LuGaO3 (P63/mmc), +1% biaxial strain in the (0001) plane, other dimensions held | DFT-PBEsol | average nearest-neighbor distance ⟨dNN⟩: 1.990 angstrom | shortest center-to-vertex distance in the O coordination polyhedron: 1.912 angstrom | maximum distance from O to its first-shell neighbors: 1.993 angstrom
NTa (I4₁md), (110) plane strained biaxially by -1.5%, remaining dimensions unchanged | DFT-r2SCAN | average nearest-neighbor distance ⟨dNN⟩: 2.182 angstrom | shortest center-to-vertex distance in the Ta coordination polyhedron: 2.182 angstrom | maximum distance from Ta to its first-shell neighbors: 2.226 angstrom
C (Fd3̄m), shear strain of +1.8% between the [110] and [001] directions | DFT-PBEsol | average nearest-neighbor distance ⟨dNN⟩: 1.528 angstrom | shortest center-to-vertex distance in the C coordination polyhedron: 1.528 angstrom | maximum distance from C to its first-shell neighbors: 1.550 angstrom
FeAu2SiS4, sheet | DFT-PBE | average nearest-neighbor distance ⟨dNN⟩: 2.237 angstrom | vertical distance between the top and bottom atoms: 4.905 angstrom | a: 6.297 angstrom | b: 7.495 angstrom | average of the 6 shortest interatomic distances from the Fe site: 2.544 angstrom